Simulation summary

optB86b-vdW on r²SCAN geometries gives dissolved Cd in Mo3Si in Pm-3n (rich limits set by the pure elements or spontaneous vacancies, ignoring other compounds) (remark: the same calculation in r2SCAN missed its lab check; this route is in doubt) an equilibrium activation energy of diffusion by Mo vacancies, from its most stable site (Mo-rich) of 5.95 eV and an equilibrium activation energy of diffusion by Mo vacancies, from its most stable site (Si-rich) of 3.91 eV.